Formula  Space group  Functional  Result
K3Mo2O7Br  P63/mmc  r2SCAN shifted to the HSE06 gap  long-wavelength refractive index 1.84; clamped-ion dielectric permittivity ε(∞) 3.38; refractive index at 589 nm 1.88; zero-frequency electronic birefringence Δn(0) 0.084; birefringence value (Δn) at λ = 589 nm 0.091; reciprocal dispersive power 29
monoclinic tantalum diarsenide  C2/m  r2SCAN meta-GGA  volume-specific absorption cross-section σ_abs/V of a small sphere in H₂O (400–700 nm) 6.9 μm²/μm³; volume-specific absorption cross-section σ_abs/V of a small sphere in H₂O (700–1350 nm) 2.8 μm²/μm³